DFT results

Sm2Co(SO4)2(TeO3)2 (No. 2) | r2SCAN+U | elastic constant C44: 36.3 GPa | elastic constant C55: 34.6 GPa | elastic constant C66: 22.2 GPa | elastic constant C14: 9.2 GPa | elastic constant C15: -16.0 GPa | elastic constant C16: 18.1 GPa
Rb3La3CeS8 (R-3m) | r2SCAN+rVV10 shifted to the HSE06 gap | theoretical absorption onset relative to the band gap: 0.20 eV | direct optical absorption onset E_onset at 10 μm⁻¹: 2.93 eV | optical absorption coefficient for vertical transitions at a wavelength of 589 nm: 0.00 per μm | ideal solar cell efficiency for a 0.5 μm thick absorber with direct absorption only: 6.7 %
RbTl2TmCl6 (No. 148) | r2SCAN+rVV10 | nearest-neighbour bond length d(Tm–Cl): 2.59 angstrom | nearest-neighbour bond length d(Rb–Cl): 3.18 angstrom | nearest-neighbour bond length d(Tl–Cl): 3.21 angstrom
Ca2SiO4 (C2/c) | r2SCAN | energy spacing of the two uppermost valence bands: 0.00 eV
Mg4GeSe6 (No. 9) | HSE06 | theoretical energy band gap: 2.04 eV
TiNbSbO6 (No. 2) | HSE06 | theoretical energy band gap: 3.44 eV
AgMgIn4Se8 (No. 160) | r2SCAN+rVV10 | real dielectric function ε_1(633 nm): 7.1 | imaginary dielectric function ε_2(633 nm): 2.2
CaAl7 (No. 225) | r2SCAN | reflectance at 450 nm: 84 % | reflectance at 550 nm: 82 % | reflectance at 633 nm: 82 % | reflectance at 650 nm: 82 %
ScRu4Ga3 (Pmmm) | r2SCAN | mean Sc Bader volume: 9.2 Å3 | mean Ru Bader volume: 17.3 Å3 | mean Ga Bader volume: 11.6 Å3
CrPd3Au4 (No. 71) | r2SCAN | Cr 3d orbital occupancy per atom: 4.9 | occupied Cr 3d band center relative to the Fermi level: -1.54 eV | Pd 4d orbital occupancy per atom: 9.4 | occupied Pd 4d band center relative to the Fermi level: -2.40 eV | Au 5d orbital occupancy per atom: 9.7 | occupied Au 5d band center relative to the Fermi level: -4.24 eV
antiperovskite Pr3AlC | r2SCAN | imaginary part of the dielectric constant due to interband transitions at 3 eV: 11 | imaginary part of the dielectric constant due to interband transitions at 5 eV: 4.5
FeRu3Si2 (P4/mmm) | r2SCAN | reflectance at 450 nm: 49 % | reflectance at 550 nm: 52 % | reflectance at 633 nm: 49 % | reflectance at 650 nm: 49 %
Ca3Cu2Ga3 (No. 63) | r2SCAN | optical absorption per unit volume of a small spherical particle in water between 400 and 700 nm: 25 μm²/μm³ | optical absorption per unit volume of a small spherical particle in water between 700 and 1350 nm: 6.0 μm²/μm³
Cu2Se3O6 (No. 2) | r2SCAN+rVV10 shifted to the HSE06 gap | refractive index at 589 nm at 36° to the c axis: 1.94 | refractive index at 589 nm nearly normal to the ac plane: 2.46 | refractive index at 589 nm in a direction 35° from the a axis: 2.72
Ca3Fe3N5 (No. 2) | r2SCAN | m*_h (13° off [111]): 4.2 m0 | valence-band hole effective mass at an angle of 7° to a: 6.3 m0 | m*_h (5° off [01−1]): 10 m0
BaZnVF7 (No. 14) | r2SCAN+U | principal EFG component V_zz at the Ba site: -5.94 ×10²¹ V/m² | Ba quadrupolar asymmetry parameter η_Q: 0.79 | magnitude of the Ba quadrupole coupling constant: 33.9 MHz | highest NQR transition frequency for Ba: 18.6 MHz | principal EFG component V_zz at the Zn site: -4.00 ×10²¹ V/m² | Zn quadrupolar asymmetry parameter η_Q: 0.90
Sr4Mg3Al (No. 123) | r2SCAN | mean Sr Bader volume: 24.5 Å3 | mean Mg Bader volume: 46.0 Å3 | mean Al Bader volume: 45.9 Å3
C12H20Si2 (No. 20) | r2SCAN+rVV10 | electron DOS effective mass: 2.8 m0 | N_C (300 K): 1.1e+20 cm^-3 | energy separation between the two lowest conduction bands: 0.00 eV | m_h*: 11 m0 | density of states effective mass of holes: 9.8 m0 | N_v at 300 K: 7.6e+20 cm^-3
Sc4Rh2PtIn (No. 166) | r2SCAN | color coordinate L*: 65 | colour parameter a*: 9 | b* coordinate in CIELAB colour space: 2 | C* value in CIELAB color space: 10
Ca4Pd3Ga (No. 25) | r2SCAN | N_3d(E_F) of Ca in states/(eV·Ca atom): 0.21 | N_4d(E_F) of Pd in states/(eV·Pd atom): 0.089 | N_4s(E_F) of Ga in states/(eV·Ga atom): 0.031 | N_4p(E_F) of Ga in states/(eV·Ga atom): 0.65
orthorhombic chromium monoboride | r2SCAN | elastic constant C44: 239 GPa | elastic constant C55: 290 GPa | elastic constant C66: 238 GPa
NaUO2(CO3) (No. 31) | HSE06 | theoretical minimum direct band gap: 3.46 eV
BaRuIn2Ga (No. 123) | r2SCAN | imaginary part of the dielectric constant due to interband transitions at 3 eV: 14 | imaginary part of the dielectric constant due to interband transitions at 5 eV: 5.2
Sc3CoRh2 (P-3m1) | r2SCAN | average net Bader charge per Sc atom: 1.53 e | average net Bader charge per Co atom: -1.05 e | average net Bader charge per Rh atom: -1.77 e